When BaS3 (P-421m, tetragonal) is calculated with r2SCAN + SOC, the intrinsic Saa(900 K) is -500 μV/K and the thermoelectric power of the undoped crystal parallel to the c axis at 900 K is -313 μV/K.
We ran HSE06 on half-Heusler ErAuSn (F-43m) and found that its intrinsic electron or hole concentration at room temperature is 7.1e+17 cm⁻³, its intrinsic electron or hole concentration at 600 K is 1.2e+19 cm⁻³ and its intrinsic electron or hole concentration at 900 K is 3.9e+19 cm⁻³.
When electron carriers in KYSiS4 (P21, monoclinic) is calculated with HSE06 + SOC, the S (300 K, doping 1e+18 cm⁻³) is -578 μV/K, the S (300 K, doping 1e+19 cm⁻³) is -380 μV/K, the S (300 K, doping 1e+20 cm⁻³) is -185 μV/K and the S (300 K, doping 1e+21 cm⁻³) is -26 μV/K.
We ran r²SCAN on In2Ga4O9 (P-3c1, trigonal) and found that its phonon free energy Fph(50 K) is 67 meV per atom, its phonon free energy Fph(100 K) is 66 meV per atom, its phonon free energy Fph(200 K) is 58 meV per atom, its phonon free energy Fph(298 K) is 43 meV per atom, its phonon free energy Fph(600 K) is -39 meV per atom and its phonon free energy Fph(1000 K) is -204 meV per atom.
When MnAlO(PO4) (P21/c, monoclinic) (at 300 K) is calculated with r2SCAN+U, the median mean free path of heat-carrying phonons is 40 nm, the median vg (heat carriers) is 3.1 km s⁻¹ and the thermal-conductivity-weighted median phonon lifetime is 12 ps.
We ran r²SCAN on Sc4As3S (Cmmm, orthorhombic) and found that its phonon cutoff energy is 36 meV.
When Te2SO7 (Pmn21, orthorhombic) is calculated with r2SCAN+rVV10, the phonon free energy Fph(50 K) is 80 meV per atom, the phonon free energy Fph(100 K) is 77 meV per atom, the phonon free energy Fph(200 K) is 67 meV per atom, the phonon free energy Fph(298 K) is 50 meV per atom, the phonon free energy Fph(600 K) is -37 meV per atom and the phonon free energy Fph(1000 K) is -204 meV per atom.
When SrCa4Se5 (C2/m, monoclinic) is calculated with HSE06, the ε_inf is 4.90, the refractive index (RI) is 2.21, the optical birefringence is 0.004, the electronic zero-frequency reflectivity R(0) is 0.143 and the electronic polarizability is 36.0 Å³ per formula unit.
When Ca2AlVO5 (Cm, monoclinic) (at 600 K) is calculated with r2SCAN+U, the phonon frequency below which 50% of the heat is carried for a grain size of 100 nm is 111 cm-1 and the phonon frequency below which 90% of the heat is carried for a grain size of 100 nm is 518 cm-1.
We ran HSE06 on CrSnO4 (C2/m, monoclinic) and found that its ε_inf is 5.86, its refractive index (RI) is 2.42, its optical birefringence is 0.599, its electronic zero-frequency reflectivity R(0) is 0.172 and its electronic polarizability is 9.61 Å³ per formula unit.
We ran r²SCAN on CuAl2-type Fe2B and found that its nearest-neighbour B–B distance is 2.12 Å and its NN Fe–B separation is 2.17 Å.
We ran r²SCAN on TlSrVO4 (P212121, orthorhombic) and found that its refractive index na (E ∥ a) is 2.042, its refractive index for light polarized along the b axis is 2.081 and its refractive index for light polarized along the c axis is 2.012.